Formula, Space group, System, Theory, Result, measured
monoclinic In4Ga3AlN8, Pm, -, PET-OMAD-S (machine-learned potential), modulus of rigidity (Hill average) 70.63 GPa; aggregate Young's modulus Y (VRH) 183.6 GPa, -
wurtzite indium phosphide, P63mc, -, DFT (r2SCAN), modulus of rigidity (Hill average) 34.44 GPa; aggregate Young's modulus Y (VRH) 88.48 GPa; second-order elastic constant C11 118.3 GPa; second-order elastic constant C12 49.38 GPa; second-order elastic constant C13 36.07 GPa, "InP (F-43m): shear modulus = 34 GPa, Young's modulus = 86 GPa"
monoclinic Sn2Bi2Se5, Cm, -, PET-OMat-S (machine-learned potential), modulus of rigidity (Hill average) 15.98 GPa; aggregate Young's modulus Y (VRH) 40.83 GPa; Poisson's ratio from the Hill-averaged bulk and shear moduli 0.277; polycrystalline longitudinal sound velocity 2.858 km/s; transverse wave speed c_T in a polycrystalline solid 1.587 km/s; Debye temperature from elastic constants 168.4 K, -
cubic barium aluminum tantalate (Ba2AlTaO6), Fm-3m, initial symmetry R-3, MACE-MPA-0 (machine-learned potential), modulus of rigidity (Hill average) 93.41 GPa; aggregate Young's modulus Y (VRH) 234.6 GPa; second-order elastic constant C11 240.8 GPa; second-order elastic constant C12 119.7 GPa; second-order elastic constant C44 125.0 GPa; E − E(Fm-3m) 0.00 meV atom⁻¹, -
hexagonal Pd2Ni2GeSi, P-6, -, SevenNet-l3i5 (machine-learned potential), modulus of rigidity (Hill average) 40.39 GPa; aggregate Young's modulus Y (VRH) 112.5 GPa; second-order elastic constant C11 222.1 GPa; second-order elastic constant C12 147.6 GPa; second-order elastic constant C13 156.2 GPa; second-order elastic constant C33 205.7 GPa, -
orthorhombic ScNbPt2, Amm2, -, MACE-MPA-0 (machine-learned potential), modulus of rigidity (Hill average) 31.70 GPa; aggregate Young's modulus Y (VRH) 88.98 GPa; Poisson's ratio from the Hill-averaged bulk and shear moduli 0.404; polycrystalline longitudinal sound velocity 3.965 km/s; transverse wave speed c_T in a polycrystalline solid 1.595 km/s; Debye temperature from elastic constants 206.8 K, -
MnCo2Ni, Pmm2, -, PET-OMat-S (machine-learned potential), modulus of rigidity (Hill average) 85.03 GPa; aggregate Young's modulus Y (VRH) 208.5 GPa; Poisson's ratio from the Hill-averaged bulk and shear moduli 0.226; polycrystalline longitudinal sound velocity 5.255 km/s; transverse wave speed c_T in a polycrystalline solid 3.126 km/s; Debye temperature from elastic constants 462.7 K, -
HfZrTaN3, P3m1, -, SevenNet-l3i5 (machine-learned potential), modulus of rigidity (Hill average) 91.22 GPa; aggregate Young's modulus Y (VRH) 245.8 GPa; second-order elastic constant C11 400.5 GPa; second-order elastic constant C12 217.3 GPa; second-order elastic constant C13 214.6 GPa; second-order elastic constant C33 331.1 GPa, -